Simulation summary

Calculations on a Ga atom (bonded to 4 O; 3.91 Å from the defect) at an O vacancy (charge 0; the missing O was bonded to 2 In, 1 Ga and 1 Zn; nearest metals Ga at 1.5 Å, Zn at 1.8 Å, In at 2.0 Å, In at 2.5 Å and Zn at 3.3 Å) in a-InGaZnO4 (cooling rate 3 K/ps) with HSE06 on r2SCAN geometries (remark: such values missed their lab check; a learned potential made the glass) yield a quadrupole interaction constant C_Q of the ⁷¹Ga nucleus of -21.9 MHz.
Calculations on ruthenium hopping between interstitial positions in tetragonal TiTaN2 [I4_1/amd, No. 141] (an ordered alloy) with r²SCAN yield a Bader charge of Ru in the lowest-energy configuration of -0.13 e, a Ru magnetic moment in the lowest-energy configuration of 0.0 Bohr magnetons, a relaxation volume in the lowest-energy state of 24.3 Å3, a minimum Ru-N distance in the ground state of 2.00 Å and a minimum Ru-Ti distance in the ground state of 2.17 Å.
With HSE06-D3(BJ)//r2SCAN+rVV10, we obtain for the reaction SiH2CH3* → SiH2* + CH3* (decomposition of an adsorbed fragment; the group's CH3 moves to a surface Ge atom that is two bonds from its site, and its Si atom bonds to a surface Ge atom that is two bonds from its site) at the two atoms of one dimer (Ge-SiH2CH3 and Ge-H) on otherwise clean Si(001)-2×1, with its top layer of Ge (2.36 nm² cell) (remark: not checked against measurements) a ΔE_r to the product at the lowest-energy site found of -0.14 eV.
Calculations on D022 Al3Hf(112) under a thin melt-quenched Al2O3 layer (layer of 52 atoms per nm², mean of 2 samples, 116 Å² surface cell) with r²SCAN (remark: a learned potential made the layer) yield a mean aluminum–aluminum bond length between added atoms and the underlying surface of 2.74 Å, an average Al–O bond length between deposited atoms and the substrate of 1.90 Å, an average Hf–Al bond length between deposited atoms and the substrate of 2.95 Å and an average Hf–O bond length between deposited atoms and the substrate of 2.18 Å.
Calculations on an adlayer of BH on Ni(111) (0.85 nm² cell) with rev-vdW-DF2 (remark: lies above a mixture of thinner and denser layers in rev-vdW-DF2) yield an electron work function at a surface coverage of 16.5 nm⁻² of 5.29 eV and a Δq_Bader per adsorbate (mean, negative for electron gain) at 16.5 nm⁻² of 0.15 e.
With HSE06, we obtain for polar o-Hf0.5Zr0.5O2 with 6.25% of the cations replaced by Ge (stress-free, one quasi-random Hf15Zr15Ge2O64 cell) (remark: not checked against measurements) an a-axis lattice constant of 5.297 Å, a lattice constant b of 5.022 Å and a unit-cell edge c of 5.059 Å.
Calculations on the reaction ZnCl2(NMe3)* + NMe3(g) → ZnCl2(NMe3)2* at a top Zn atom (originally bonded to 3 O) on pristine wurtzite ZnO(10-10) (1.34 nm² cell) with HSE06-D3(BJ)//r2SCAN+rVV10 (remark: not checked against measurements; a state may be metastable) yield a ligand uptake energy (negative = exothermic) of -0.57 eV.
With RPBE + a Boltzmann size-effect model, we obtain for cubic ordered Mg0.5Cd0.5Ag [Fm-3m, No. 225] (averaged over orientations, single crystal with fully diffuse surfaces) (remark: not checked against measurements; its bulk resistivity comes from a calculation that missed its lab check) a resistivity of a 5 nm wide square wire at 295 K of 24.2 μΩ cm, a resistivity of a 10 nm wide square wire at 295 K of 14.7 μΩ cm, a resistivity of a 20 nm wide square wire at 295 K of 9.91 μΩ cm and a resistivity of a 50 nm wide square wire at 295 K of 7.03 μΩ cm.
With r²SCAN, we obtain for Si on Zr's site in ZrO2 [Pca21] a number of unpaired electrons per defect of charge 0 of 0.0, a number of unpaired electrons per defect of charge -1 of 1, a number of unpaired electrons per defect of charge -2 of 0.0 and an on-site magnetic moment of Si in the -1 charge state, integrated over the PAW sphere of 0.34 Bohr magnetons.
Calculations on interstitial H (charge -1; 0.9 Å into the amorphous Si3N4 from the interface at the metal face (0001) of Al0.25Ga0.75N; nearest its centre are H at 0.0 Å, Si at 1.5 Å and H at 2.1 Å) in a stack of polar-oriented Al0.25Ga0.75N with Si3N4 overlayers with PBEsol on HSE06 geometries (remark: atoms' shifts narrowly missed their lab check; one small model of the interface; a bond of the stack has broken) yield an initial-state N 1s core-electron binding energy shift (ΔCEBE) induced by the defect on one atom lying 2.7 Å from its centre, the 3rd of 3 classes at that radius from highest to lowest value of -1.44 eV, a defect-induced chemical shift of the nitrogen 1s binding energy (initial state, one atom, 2nd highest value among 3 environments at 2.7 Å from the defect centre) of -0.46 eV, an initial-state N 1s BE shift due to the defect for the atom with the highest of 3 distinct values 2.7 Å from its center of -0.25 eV, a defect-induced N 1s BE shift in the initial-state approximation (one atom, 2.8 Å from the defect center) of -0.37 eV, a defect-induced N 1s BE shift in the initial-state approximation (one atom, 3.0 Å from the defect center) of -0.34 eV and a defect-induced Si 2p BE shift in the initial-state approximation (one atom, 3.1 Å from the defect center) of -0.11 eV.
With DD-r2SCAN, we obtain for carbon at an interstitial site in alpha-quartz SiO2 (in its lowest form at each charge) (remark: the supercell may bias an open shell's anisotropy; not checked against measurements) a lowest principal value of the elastic dipole tensor for q = -1, E_F = E_VBM (positive = expansive) of -6.6 eV, an intermediate principal value of the elastic dipole tensor (positive = expansive) for charge state -1, Fermi level at the VBM of 2.9 eV and an elastic dipole tensor, max. principal value (q = -1, E_F at VBM, > 0 for expansion) of 7.9 eV.
Calculations on interstitial H in amorphous In-Ga-Zn oxide (In:Ga:Zn = 2:1:3) (charge -1, with H bonded to Zn at 1.68 Å, Zn at 1.86 Å, and 2.66 Å from the nearest O) with r²SCAN (remark: a learned potential made the glass; this method's wavenumbers just missed their lab check) yield an ω_max of H (harmonic) of 1371 cm^-1 and a q_Bader(H) of -0.44 e.
With HSE06, we obtain for Ta on Si's site in 4H-SiC [P63mc] (4H polytype, quasi-cubic (k) Si site, charge +1) (remark: from a small supercell, whose images affect the defect strongly) an interatomic separation r(Ta-C) for the 3 C atoms closest to Ta of 2.01 Å, a longitudinal force constant Φ_L(Ta–C) for the 3 C atoms nearest to Ta of 18.2 eV/Å², a separation between tantalum and its 4th closest neighboring carbon atom of 2.03 Å and a Ta–C stretching force constant for the 4th nearest C atom of 16.3 eV/Å².
With r²SCAN, we obtain for an In atom (bonded to 6 O; 3.91 Å from the defect) at interstitial H (charge +1; as a hydroxyl; nearest metals In at 2.5 Å, In at 2.7 Å, Ga at 2.7 Å, In at 2.8 Å and In at 2.9 Å) in amorphous In-Ga-Zn oxide (In:Ga:Zn = 10:1:1) (remark: such values missed their lab check, which had only other elements; a learned potential made the glass; includes a lasting rearrangement of the glass) an indium-115 quadrupolar coupling C_Q of 141 MHz and an EFG asymmetry parameter η of 0.83.
With r2SCAN with HSE06 band edges, we obtain for rhodium substituting for titanium in tetragonal perovskite BaTiO3 (remark: the perfect host is probably unstable at 0 K; less sure for a partly filled d or f shell; the host's gap is unsure) an ε(+/2+) − E_v of 0.86 eV, an E_c − ε(+/2+) of 2.45 eV, an ε(2-/-) − E_v of 2.97 eV and an E_c − ε(2-/-) of 0.33 eV.
With r²SCAN, we obtain for Ca/Zr co-substituted wurtzite AlN with cation-site fractions of 16.7% Ca and 16.7% Zr ((0001) film at -2% biaxial strain, one quasi-random Al32Ca8Zr8N48 cell) (remark: the same calculation in r2SCAN+rVV10 missed its lab check) a squared thickness-mode coupling factor k_t² of 5.3 %.
With r²SCAN, we obtain for monoclinic (P21/c) Hf0.5Zr0.5O2 with S on 3.12% of the anion sites (stress-free, one quasi-random Hf16Zr16O62S2 cell) (remark: not checked against measurements) a ⟨ε_∞⟩ of 4.95.
With harmonic transition-state theory on optB88-vdW//rev-vdW-DF2, we obtain for the surface reaction SiHCl2_ads → SiCl2_ads + H_ads on Ti5Si3(0001), Si/Ti termination (remark: the same calculation in rev-vdW-DF2 missed its lab check on barriers; the program warned about an electronic state) a base-10 logarithm of the forward reaction rate constant in s⁻¹ at 200 °C of 10.8, a base-10 logarithm of the forward reaction rate constant in s⁻¹ at 300 °C of 11.2, a base-10 logarithm of the forward reaction rate constant in s⁻¹ at 400 °C of 11.5 and a log10 of the reverse rate constant in s⁻¹ at 300 °C, per site at unit coverages of 2.6.
Calculations on the reaction [CH3O3S]* + HfCl4 → Cl* + [CH3O3S]HfCl3* at a full inhibitor layer of methanesulfonic acid (bound by MeSO3H → CH3SO3* + ½ H2; 6.1 per nm²) on bare W(110) surface (1.48 nm² cell) with optB88-vdW//r2SCAN+rVV10 (remark: not checked against measurements) yield a TS energy relative to separated reactants of 1.57 eV and an activation energy from the adsorbed state of 2.70 eV.
With B2GP-PLYP-D3(BJ)//ωB97X-D3(BJ), we obtain for gaseous ZnHEt (name: ethylhydridozinc) (remark: not checked against measurements) an ionization energy without geometry relaxation of 9.38 eV and an adiabatic ionization energy of 8.77 eV.
Calculations on the gas-phase dissociative electron attachment e⁻ + ZrCl3(NMe2) → ZrCl2(NMe2)⁻ + Cl with PBE0-D3(BJ)//ωB97X-D3(BJ) (remark: not checked against measurements) yield a thermochemical threshold E_th(0 K) of 4.29 eV.
With binary-encounter-Bethe (BEB) theory on Hartree-Fock orbitals with an ωB97M-V threshold, we obtain for gaseous NbF4(NCO) (name: tetrafluoro(isocyanato)niobium) (remark: not checked against measurements; Hartree-Fock's electronic state may differ from DFT's) a total electron ionization cross section at 200 eV of 9.59 Å², a total electron ionization cross section at 500 eV of 6.37 Å² and a total electron ionization cross section at 1000 eV of 4.06 Å².
Calculations on antipolar orthorhombic (Pbca) Hf0.5Zr0.5O2 (clamped to the polar phase's (001) plane at -2% biaxial strain, in its own lowest orientation, one quasi-random Hf16Zr16O64 cell) with r2SCAN+rVV10 yield a mean Bader net atomic charge on hafnium of 2.73 e, a mean Bader net atomic charge on zirconium of 2.69 e and a mean Bader net atomic charge on oxygen of -1.35 e.
Calculations on the homogeneous gas reaction MoO2Cl2 + HCHO → Mo(HCOO)(OH)Cl2 (addition route) with ωB97X-D3(BJ) yield a relative entropy ΔS of the singlet TS in step 2 of 2 at 298 K and 1 bar (separated reactants as zero) of -187.2 J/(mol K) and a zero-point energy contribution to the transition-state enthalpy relative to the separated reactants (singlet pathway, step 2 of 2) of 3.6 kJ/mol.